Crystal	Symmetry	Case	Method	Remark	Surface energy [J/m²]	experiment
(11-20)-oriented Ru5Pt surface	P-6m2, no. 187	5.4 Å film	DFT (PBEsol)	-	3.48	-
(11-20)-oriented CoAuAgSn2 surface	P3m1, no. 156	8.7 Å film	hybrid DFT (HSE06)	doubtful: it includes the strain energy of another functional's geometry	0.05	-
(100)-oriented Cr4Ru surface	I4/m, no. 87	6.4 Å film	HSE12s	doubtful: it includes the strain energy of another functional's geometry	3.38	-
(10-11)-oriented LaAl2C2 surface	P-3m1, no. 164	5.5 Å film	DFT (PBEsol)	-	1.39	-
(010)-oriented CdZnSeTe surface	Cc, no. 9	17.2 Å film	hybrid DFT (HSE06)	-	0.28	-
(11-20)-oriented La2NiCuO6 surface	R-3, no. 148	5.4 Å film	DFT (PBEsol)	-	1.07	-
(100)-oriented In2Ga2S5Se surface	C2, no. 5	9.3 Å film	PET-OMat-S (machine-learned potential)	doubtful: the cells may differ in a second way, such as a distortion that only some of them made, so their differences needn't come from the stated change	-0.12	-
AuCu4	I4/mmm	(101) surface, 10.7 Å film	DFT (r2SCAN)	-	1.43	Cu0.8Au0.2 (alloy): mean surface energy 1.16 J/m² (1123 K)
(001)-oriented Sr2Ga3 surface	Cmcm, no. 63	10.8 Å film	DFT (r2SCAN)	-	0.90	-
(010)-oriented CuIn3 surface	P21/m, no. 11	7.9 Å film	hybrid DFT (HSE06)	doubtful: it includes the strain energy of another functional's geometry	0.64	-
(100)-oriented AgHg2AlSe4 surface	I-42m, no. 121	9.0 Å film	hybrid DFT (HSE06)	-	0.28	-
(11-20)-oriented CuInS2 surface	R3m, no. 160	3.9 Å film	PET-MAD-S 1.6+D3(BJ) (machine-learned potential)	-	0.48	-